First-principles data

At the r2SCAN meta-GGA level, dissolved Ir in W [Pm-3n] (remark: this method missed its lab check on differences between solutes) shows an equilibrium activation enthalpy of vacancy-assisted diffusion, with its most stable site as the zero of energy of 7.01 eV. According to PBEsol on r2SCAN geometries, Pt solute in zirconium [P63/mmc] (remark: the same calculation in r2SCAN missed its lab check on differences between solutes) has an equilibrium activation enthalpy of vacancy-assisted diffusion, with its most stable site as the zero of energy of 3.00 eV. At the r2SCAN meta-GGA level, Be solute in titanium [P63/mmc] (remark: this method missed its lab check on differences between solutes) shows an equilibrium activation enthalpy of vacancy-assisted diffusion, with its most stable site as the zero of energy of 3.37 eV. At the optB86b-vdW on r2SCAN geometries level, Sb solute in tantalum [Im-3m] (remark: the same calculation in r2SCAN missed its lab check on differences between solutes) shows an equilibrium activation enthalpy of vacancy-assisted diffusion, with its most stable site as the zero of energy of 3.70 eV.